First-principles data

antipolar orthorhombic (Pbca) ZrO2 with Sn on 6.25% of the cation sites, clamped to the polar phase's (001) plane at -2% biaxial strain, in its own lowest orientation, one quasi-random Zr30Sn2O64 cell
functional: r2SCAN+rVV10
effective coordination number of Sn: 6.8
mean bond length of Sn: 2.133 Å
effective coordination number of Zr: 6.8
mean bond length of Zr: 2.151 Å
effective coordination number of O: 3.4
mean bond length of O: 2.147 Å